DFT results

At the r2SCAN+rVV10 level, AgTe3 in Im-3m shows an average self-force constant of Ag of 26 N/m and an average self-force constant of Te of 73 N/m.

According to r2SCAN, Sr2Cu(OH)6 in P2_1/c has an average self-force constant of Sr of 116 N/m, an average self-force constant of Cu of 232 N/m, an average self-force constant of O of 337 N/m and an average self-force constant of H of 262 N/m.

At the r2SCAN level, Sr2GeO4 in I4/mmm shows an average self-force constant of Sr of 137 N/m, an average self-force constant of Ge of 385 N/m and an average self-force constant of O of 177 N/m.

According to r2SCAN, AgCrTiS4 in I2_12_12_1 has an average self-force constant of Ag of 78 N/m, an average self-force constant of Cr of 162 N/m, an average self-force constant of Ti of 115 N/m and an average self-force constant of S of 139 N/m.

At the r2SCAN level, Ga2P3O9F3 in P63/m shows an average self-force constant of Ga of 296 N/m, an average self-force constant of P of 1097 N/m, an average self-force constant of O of 391 N/m and an average self-force constant of F of 275 N/m.

According to r2SCAN, Nd2MoO4(SeO3)2 in P-1 has an average self-force constant of Nd of 196 N/m, an average self-force constant of Mo of 949 N/m, an average self-force constant of Se of 530 N/m and an average self-force constant of O of 230 N/m.

At the r2SCAN level, T′-phase Pr2CuO4 shows an average self-force constant of Pr of 223 N/m, an average self-force constant of Cu of 172 N/m and an average self-force constant of O of 145 N/m.

According to r2SCAN, ZrTi3N4 in Pm-3m has an average self-force constant of Zr of 338 N/m, an average self-force constant of Ti of 150 N/m and an average self-force constant of N of 217 N/m.

According to r2SCAN+rVV10, La2Te2S in Cmc2_1 has an average self-force constant of La of 101 N/m, an average self-force constant of Te of 71 N/m and an average self-force constant of S of 104 N/m.

At the r2SCAN level, SrGeF6 in R-3 shows an average self-force constant of Sr of 118 N/m, an average self-force constant of Ge of 617 N/m and an average self-force constant of F of 152 N/m.

At the r2SCAN level, Mg3RuO6 in R-3 shows an average self-force constant of Mg of 137 N/m, an average self-force constant of Ru of 613 N/m and an average self-force constant of O of 199 N/m.

According to r2SCAN+rVV10, LiAlH4 in I41/a has an average self-force constant of Li of 24 N/m, an average self-force constant of Al of 246 N/m and an average self-force constant of H of 81 N/m.